DFT results

Compound	Space group	System	Functional	Remark	Result
the gas-phase reaction Co(MeCp)(CO)2 + H2 → CoH(CO)2 + MeCpH	-	-	transition-state theory on ωB97M-V//PBE0-D3(BJ)	not checked against measurements; the products need a change of spin; oxidative addition wasn't searched	log10 of the effective first-order rate constant in s⁻¹ for 100 Pa of coreactant at 200 °C -19.0; log10 of the effective first-order rate constant in s⁻¹ for 100 Pa of coreactant at 300 °C -15.0; log10 of the effective first-order rate constant in s⁻¹ for 100 Pa of coreactant at 400 °C -12.2
TaNiB	Cmcm, No. 63	lattice parameters ordered b > a > c	r2SCAN + Boltzmann transport with electron-phonon scattering	this method missed its lab check on Hall coefficients for a constant mean free path; so anisotropic that a polycrystal's value can lie far from the mean	ordinary Hall coefficient for B ∥ a and ω_cτ ≪ 1 at 295 K (R_H < 0 for electrons) 4.77 ×10⁻¹⁰ m³/C; ordinary Hall coefficient R_0 at 295 K in a weak field parallel to b (negative for electron-like carriers) 0.008 ×10⁻¹⁰ m³/C; weak-field ordinary Hall constant at 295 K for a c-axis field (positive if hole-like) 2.26 ×10⁻¹⁰ m³/C; orientationally averaged weak-field ordinary Hall coefficient at 295 K 2.35 ×10⁻¹⁰ m³/C; μ_Hall (295 K, e-ph scattering only, from direction-averaged quantities) 12 cm²/(V s)
gas-phase dissociative ionization e⁻ + Co(CO)(NO)(SMe2) → Co(NO)(SMe2)⁺ + CO + 2 e⁻	-	-	PBE0-D3(BJ)//ωB97X-D3(BJ)	not checked against measurements; a ground state's spin is unsure	thermochemical threshold E_th(0 K) 7.69 eV
isolated neutral Ne–Cu diatomic system	-	lowest-energy spin-unrestricted solution found	scalar-relativistic r2SCAN	-	net number of unpaired electrons at 0.45 Å 1; net number of unpaired electrons at 0.5 Å 1; net number of unpaired electrons at 0.6 Å 1; net number of unpaired electrons at 0.7 Å 1; net number of unpaired electrons at 0.8 Å 1; net number of unpaired electrons at 0.9 Å 1
the gas-phase reaction RhCl(CO)2 + NH3 → Rh(NH2)(CO)2 + HCl	-	-	CCSD(T)//PBE0-D3(BJ)	not checked against measurements	enthalpy of reaction at 298 K 76.4 kJ/mol
a-SiO2	-	one H2 molecule, diffusion bottleneck of a single cell, in an Si9O9 ring, centered 2.6 Å from the closest atom of the guest-free glass, closest contact d(H–O) = 2.39 Å	PBE0-D3(BJ) on r2SCAN+rVV10 geometries	not checked against measurements; a learned potential made the glass; one of the path's saddles is unconfirmed, so the barrier may be too low	activation energy for permeation, from the gas phase to the top of the easiest path through the glass -0.04 eV; E_a for diffusion (highest transition state on the easiest route through the glass vs. the most stable site) 0.10 eV
amorphous Si28B24N54C8H10 cell representing SiBCN with 8 at.% H	-	one HF molecule, at the bottleneck of one simulation cell, in a ring of 5 Si, 4 B, 1 C and 8 N atoms, centered 1.73 Å from the nearest atom of the unperturbed glass, shortest contact F–H 1.79 Å	r2SCAN on r2SCAN+rVV10 geometries	not checked against measurements; the glass is a bond-switching model; for the intact gas, which may also react with the glass	activation energy for permeation, from the gas phase to the top of the easiest path through the glass -0.04 eV; E_a for diffusion (highest transition state on the easiest route through the glass vs. the most stable site) 0.72 eV
monoclinic (P21/c) HfO2 with In on 6.25% of the cation sites and compensating vacancies on 1.56% of the O sites	-	clamped to the polar phase's (111) plane at -2% biaxial strain, in its own lowest orientation, one quasi-random Hf30In2O63 cell	HSE06 on r2SCAN+rVV10 geometries	not checked against measurements; the monoclinic phase is strongly distorted	theoretical energy gap (counting any defect levels) 5.12 eV
Ge	Fd-3m, No. 227	interstitial potassium at an extrinsic stacking fault (ESF) on the (111) plane, charge state +1	HSE06 on r2SCAN geometries (VASP)	not checked against measurements	energy of segregation to the preferred site within or next to the fault (negative when segregation is favored) -1.267 eV
gas-phase dissociation GaMe2(dmae) → GaMe(dmae) + CH3	-	dmae: 2-dimethylaminoethoxo	r2SCAN-D4//ωB97X-D3(BJ)	not checked against measurements	BDE(0 K) 3.02 eV
the reaction Ir(MeCp)(chd)* → Ir(MeCp)* + chd* on Ir(211)	-	chd: 1,3-cyclohexadiene	r2SCAN+rVV10//rev-vdW-DF2	this method puts whole depositions too far uphill	energy of reaction with all species adsorbed separately -1.60 eV
perovskite compound SrZrO3	-	(111) film at 0% biaxial strain, space group Pnma, pseudocubic axes a ≤ b ≤ c, single domain at 0 K and fixed strain	PBEsol	not checked against measurements	Tr(ε_static)/3 37.6; out-of-plane static dielectric constant 38.9; static dielectric constant along a 39.7; ε_b(0) 36.5; total (ionic + electronic) dielectric constant in the c direction 36.5
H-terminated Si(110)	-	reaction GeCl4(g) + H* → GeCl3* + HCl(g) (exchange with a surface group; the two bonds swap partners) at a surface Si atom, 1.25 nm² surface cell	r2SCAN+rVV10	its k-points omit Γ, so the gap may be too wide	theoretical initial band gap E_g of the thin slab with its surface states 2.07 eV; theoretical HOMO–LUMO gap of the thin slab at the TS (including surface states) 1.12 eV; theoretical electronic gap of the thin slab model with its surface states following the reaction and release of any volatile product 2.06 eV
clean C54-TiSi2(001) slab	-	surface Si atom (bonded to 2 Si and 4 Ti, and to Si of the adsorbate; 0.1 Å below the adsorbate-free surface's top heavy atom; one of 2 alike) beside intact adsorbed SiH2Cl2, adsorbed at a surface density of 0.64 × 10¹⁴ per cm²	r2SCAN on r2SCAN+rVV10 geometries	the thin slab distorts; the surface is metastable, as it has a lower form; at best metastable, as a reacted form is lower	ground-state q_Bader(Si) -0.50 e; q_Bader(Si) with the core hole (hole charge included) -1.10 e
gas-phase reaction Fe(CO)4(py) → Fe(CO)3(py) + CO	-	py: pyridine	r2SCAN-D4//PBE0-D3(BJ)	this method missed its lab check; a ground state's spin is unsure	bond dissociation energy at 298 K (as an enthalpy) 144.3 kJ/mol
C5H4Et adsorbed on Mo(110)	-	1.12 nm² surface supercell	optB88-vdW//rev-vdW-DF2	not checked against measurements	average formation energy per adsorbate at a coverage of 0.9 nm⁻², relative to gas-phase CH4 and H2 4.62 eV; average formation energy per adsorbate at a coverage of 1.8 nm⁻², relative to gas-phase CH4 and H2 4.69 eV; average formation energy per adsorbate at a coverage of 2.7 nm⁻², relative to gas-phase CH4 and H2 4.75 eV; average formation energy per adsorbate at a coverage of 3.6 nm⁻², relative to gas-phase CH4 and H2 5.09 eV
gas-phase dissociation AlMe(Me-amd) → Al(Me-amd) + CH3	-	Me-amd: N,N'-dimethylacetamidinato	PBE0-D3(BJ)//ωB97X-D3(BJ)	not checked against measurements	BDE(0 K) 2.13 eV
clean (110) surface of tungsten in comparison with amorphous SiO2 bearing 4.1 OH per square nanometer	-	initial uptake of HfCl4 after the inhibitor N,N-dimethylaniline (100 Pa; a full layer wherever it stays), precursor gas at 10 Pa	transition-state theory on rev-vdW-DF2//r2SCAN+rVV10 (no better than guessing on published processes)	this method missed its lab check on sticking probabilities; first steps on ideal surfaces, not a film's selectivity; one patch of a glass that a learned potential made; the limits are for a further step that takes 1 s or no time; the slab has a lower form; this approach missed its lab check on selectivity; uptake on W(110) may be too low	lower bound on log10 of the ratio of uptake rates, W(110) to SiO2, at 150 °C -10.2; lower bound on log10 of the ratio of uptake rates, W(110) to SiO2, at 250 °C -11.3; lower bound on log10 of the ratio of uptake rates, W(110) to SiO2, at 350 °C -11.7; upper end of the range of log10(rate on W(110) / rate on SiO2) for uptake at 150 °C 0.0; upper end of the range of log10(rate on W(110) / rate on SiO2) for uptake at 250 °C 0.3; upper end of the range of log10(rate on W(110) / rate on SiO2) for uptake at 350 °C 0.4
an O vacancy near the interface of SiO2 on the polar faces of 4H-SiC	-	0.4 Å into the amorphous SiO2 from interface 2, the C face, (000-1), of 4H-SiC against SiO2, total charge 0, reaction: Si-C + H2 → Si-H + H-C	r2SCAN	one path at one site in one model; not checked against measurements	ΔE‡ (forward) 0.79 eV; reverse barrier 2.70 eV; reaction energy -1.92 eV
rearranged fluorinated m-HfO2(-111) with surface F, after 4.6 O/nm² are each replaced by 2 F	-	surface unit cell of 1.31 nm²	r2SCAN+rVV10	a rebuilt layer, which a real surface needn't reach; from a provisional projection	bond-averaged F-Hf ICOHP for added F atoms with Hf coordination number 2 -4.13 eV; mean ICOBI per F–Hf bond, added F with 2 Hf neighbours 0.42
gaseous SiH3(hmds)⁺	-	doublet, cation of: (bis(trimethylsilyl)amino)silane	ωB97X-D3(BJ)	-	zero-point vibrational energy 6.974 eV
Ti(CH3CH(CH3)O)3(CH3C(CH3)O) adsorbed on N/Ti-terminated TiN(100)	-	-	optB88-vdW//rev-vdW-DF2	the same calculation in rev-vdW-DF2 missed its lab check	formation energy referenced to solid Ti and gas-phase CH4, H2O and H2 0.53 eV
Ta(CH3)3Cl2* → Ta(CH3)2Cl2* + CH3* on Si-terminated TaSi2(10-12)	-	-	r2SCAN+rVV10//rev-vdW-DF2	the same calculation in rev-vdW-DF2 missed its lab check	activation barrier relative to the adsorbed reactant 0.32 eV; E_TS relative to the gas-phase reactant -0.94 eV
amorphous In-Ga-Zn oxide (In:Ga:Zn = 1:3:6)	-	O atom (bonded to 2 In and 1 Zn; 3.62 Å from the defect) at interstitial H (charge +1; as a hydroxyl; nearest metals Ga at 2.4 Å, Zn at 2.4 Å, Zn at 2.6 Å, Ga at 3.2 Å and Zn at 3.4 Å)	HSE06 on r2SCAN geometries	such values missed their lab check; a learned potential made the glass	C_Q (e²qQ/h) of ¹⁷O 6.30 MHz
amorphous phase of In-Ga-Zn-O with 1:1:2 cation stoichiometry	-	O atom (bonded to 2 In and 2 Zn; 3.16 Å from the defect) at interstitial H (charge -1; as H on metal; nearest metals Zn at 1.7 Å, Zn at 1.9 Å, In at 2.2 Å, Zn at 2.7 Å and Ga at 3.5 Å)	r2SCAN	not checked against measurements; a learned potential made the glass; usually not the lowest form at this charge; without the cell's charged background, about 0.2 eV higher per unit of positive charge; with the core hole its sign may differ	initial-state ΔBE(O 1s) vs. the O mean in the defect-free film 0.31 eV; defect-induced initial-state shift in the O 1s binding energy of the same atom -0.19 eV
amorphous In-Zn-O with In:Zn = 2:1	-	O atom (bonded to 2 In and 2 Zn; 3.47 Å from the defect) at interstitial H (charge -1; as a hydroxyl; nearest metals Zn at 2.6 Å, In at 2.7 Å, In at 2.8 Å, Zn at 2.9 Å and In at 3.1 Å)	HSE06 on r2SCAN geometries	such values missed their lab check; a learned potential made the glass; it may ionize in a larger cell; metals trap two of the electrons, and in HSE06 such forms are almost never as stable as charge +1	C_Q (e²qQ/h) of ¹⁷O 3.28 MHz
amorphous TiO2 with 4.1 OH per 100 Å² of surface	-	reaction C4H12NSi* + H2O → C4H13NOSi + H* at a full inhibitor layer of bis(dimethylamino)dimethylsilane (bound by SiMe2(NMe2)2 + H* → SiC4H12N* + C2H7N; 2.0 per nm²), 1.46 nm² surface unit cell	optB88-vdW//r2SCAN+rVV10	r2SCAN+rVV10 missed its lab check on layers' densities and losses; one patch of a glass that a learned potential made	activation energy E_a referenced to the adsorbed state 1.07 eV; energy of the transition state with respect to the separated reactants 0.40 eV; reaction energy from the separated reactants to the adsorbed products -0.35 eV; reaction energy between isolated reactants and isolated products 1.24 eV; E_des of the gaseous product 1.59 eV
diffusion of the interstitial H in bulk θ-CuAl2	-	-	RPBE	not checked against measurements	migration barrier E_m 0.12 eV
gas-phase reaction RhHF2 → RhF + HF	-	-	ωB97M-V//PBE0-D3(BJ)	not checked against measurements; spin-orbit coupling is treated only roughly; the program warned about an electronic state	enthalpy of reaction at 298 K 57.0 kJ/mol; G(products) − G(reactants) at 298 K and 1 bar 21 kJ/mol; G(products) − G(reactants) at 500 K and 1 bar -4 kJ/mol; G(products) − G(reactants) at 700 K and 1 bar -29 kJ/mol
gas-phase reaction SiBr → Si + Br	-	-	a collision-limit estimate on ωB97M-V//PBE0-D3(BJ)	not checked against measurements	log10 k_∞ (s⁻¹), upper bound, 200 °C -24.8; log10 k_∞ (s⁻¹), upper bound, 300 °C -17.9; log10 k_∞ (s⁻¹), upper bound, 400 °C -13.1
an adlayer of CHC on Si-terminated MnP-type RhSi(011) (axes b < a < c)	-	1.58 nm² cell	r2SCAN+rVV10//rev-vdW-DF2	not checked against measurements	average formation energy per adsorbate at a coverage of 0.6 nm⁻², relative to gas-phase CH4 and H2 3.56 eV; average formation energy per adsorbate at a coverage of 2.5 nm⁻², relative to gas-phase CH4 and H2 3.57 eV; average formation energy per adsorbate at a coverage of 3.2 nm⁻², relative to gas-phase CH4 and H2 3.74 eV; average formation energy per adsorbate at a coverage of 8.8 nm⁻², relative to gas-phase CH4 and H2 4.24 eV; average formation energy per adsorbate at a coverage of 10.1 nm⁻², relative to gas-phase CH4 and H2 4.30 eV
gaseous [PbEt2]2	-	-	PBE0-D3(BJ)	-	shortest Pb-C bond in the coordination sphere of the central atom 2.302 Å; maximum centre–ligand Pb–C bond distance 2.626 Å; IAO charge on the central Pb 0.52 e; net atomic charge of the central lead atom by Bader partitioning 0.76 e; separation of the two central atoms 3.104 Å